First-principles data

| compound | case | functional | remark | result |
|---|---|---|---|---|
| the reaction CH2C(C)CCHCHC(C)CCHO* → CCHCHC(C)CCHO* + CH2CC* on Ru(0001) | - | optB88-vdW//rev-vdW-DF2 | the same calculation in rev-vdW-DF2 missed its lab check | activation barrier from the adsorbed reactant 0.72 eV |
| the reaction Mo((CH3)3CN)2(N(CH3)2)2* → Mo((CH3)3CN)2(N(CH3)2)* + N(CH3)2* on Mo(110) precovered with 4.6 O per nm² | 1.75 nm² cell | r2SCAN+rVV10//rev-vdW-DF2 | the same calculation in rev-vdW-DF2 missed its lab check on clean surfaces' barriers | activation barrier from the adsorbed reactant 0.61 eV; energy of the transition state relative to the gas-phase reactant -4.11 eV; energy of the transition state less that on the clean surface, both relative to the gas 0.43 eV |